Computed values

With PBEsol, we obtain for H$_2$ZnSiO$_4$ (space group No. 6) a mean distance from the Zn site to its 14 nearest neighbours of 2.392 Å.